DFT results

| formula | symmetry | functional | energy of formation [eV/atom] |
|---|---|---|---|
| RbLiPtF₆ | P312 | SevenNet-0 (machine-learned potential) | -2.11 |
| TiPt2Ga | P63/mmc | rev-vdW-DF2 | -0.80 |